compound & symmetry & system & functional & result \\
\hline
Ca5AuSi2 & Fmmm & Hf substituting for Ca (site 2 of 3), 1 in 20 & r²SCAN+rVV10+SOC & average DOS within approximately ±0.4 eV of the Fermi level 0.523 states/eV per atom \\
1T-PtSe2 & P-3m1 & B substituting for Pt, 1 in 9 & rVV10 & average DOS within approximately ±0.4 eV of the Fermi level 0.261 states/eV per atom \\
MnFePd2Ni4 & Pm, monoclinic & - & LDA & average DOS within approximately ±0.4 eV of the Fermi level 0.993 states/eV per atom; electron spin polarization in an energy window around EF -14.82 %; largest local magnetic moment (spin contribution) 3.463 μ_B \\
TiPd5Sb & P4/mmm, tetragonal & V_{Ti}^0, simulation box of 28 atoms & PBEsol & average DOS within approximately ±0.4 eV of the Fermi level 0.335 states/eV per atom \\
Ca2Au3InGa4 & P-4m2, tetragonal & - & r²SCAN & average DOS within approximately ±0.4 eV of the Fermi level 0.381 states/eV per atom \\
ordered Mg1.5Zn0.5In & P4/mmm, tetragonal & V_{In}^0, simulation box of 24 atoms & MS-B86bl & average DOS within approximately ±0.4 eV of the Fermi level 0.391 states/eV per atom \\
filled skutterudite Co4SnSb12 & - & - & vdW-DF3-opt2 & average DOS within approximately ±0.4 eV of the Fermi level 0.361 states/eV per atom \\
GeSi3C3Sn & P1 & As substituting for C (site 6 of 6), 1 in 12 & rMS-RPBEl & average DOS within approximately ±0.4 eV of the Fermi level 0.143 states/eV per atom \\
NiAs-type IrSb & - & Pt_{Ir}, substitution level 1/24 & PBEsol & average DOS within approximately ±0.4 eV of the Fermi level 0.482 states/eV per atom \\
MgScCo4B4 & P4/mmm, tetragonal & Co_{B}^0 (site 2 of 2), simulation box of 40 atoms & r²SCAN & average DOS within approximately ±0.4 eV of the Fermi level 0.477 states/eV per atom \\
CaPd2PAs & I4mm, tetragonal & - & PBEsol & average DOS within approximately ±0.4 eV of the Fermi level 0.398 states/eV per atom \\
Mg2Pd5Ag5 & C2/m, monoclinic & - & r²SCAN & average DOS within approximately ±0.4 eV of the Fermi level 0.315 states/eV per atom \\